At the r2SCAN+D3(BJ) level, K4SeS3 (P3m1) shows a mean electronic relative permittivity of 3.332 and a long-wavelength refractive index (mean over directions) of 1.825.

At the r²SCAN level, AlCuBaSi₂ (#119) shows a volume of 19.9 Å³/atom.